First-principles data

RPBE run on NO on an otherwise clean Rh(111) surface, 1.01 intact molecules per nm² finished: shortest N-Rh bond length between adsorbate and surface = 2.04 Å